Compound; Symmetry; Case; Method; Remark; Result
FeMnNi3; Cmcm, orthorhombic; at 5 GPa; PBEsol; doubtful: it relaxed to a cell whose proportions differ from the given one's by over 8%; "DOS near EF (about ±0.2 eV) 1.093 states/eV per atom; spin polarization around the Fermi energy -1.40 %; largest on-site spin moment 2.539 Bohr magnetons"
V4AlGa; Cmmm, orthorhombic; -; PBEsol; doubtful: two programs disagree under PBEsol; extinction coefficient at 589 nm 3.129
bismuthyl fluoride; R-3m, rhombohedral; -; r2SCAN; -; "elastic modulus C33 101.2 GPa; elastic modulus C44 31.58 GPa; VRH Poisson's ratio 0.302; polycrystalline longitudinal elastic wave velocity vl 3.823 km s⁻¹; aggregate shear-wave velocity VS 2.034 km s⁻¹; elastic Debye temperature θD 271.6 K"
BiN9; R-3, rhombohedral; -; r2SCAN+D3(BJ); -; electron effective mass 1.21 m_0
CrCo7; P4/mmm, tetragonal; -; r2SCAN; doubtful; formation energy 0.1 eV per atom
lead(II) zirconate; Amm2, orthorhombic; -; RPA@r2SCAN; doubtful: it includes the strain energy of another functional's geometry; formation energy -2.7 eV per atom
Fe5CoGa2; Pbam, orthorhombic; [100] axis strained uniaxially by -0.5%; PBEsol; -; "a 5.068 Å; b lattice parameter 10.17 Å; lattice parameter c 3.592 Å; density 8.570 g/cm^3; ⟨dNN⟩ 2.507 Å; minimum first-shell distance around Fe 2.511 Å"
KVN2; Fd-3m, cubic; -; HSE03; -; V/N 17 Å^3/atom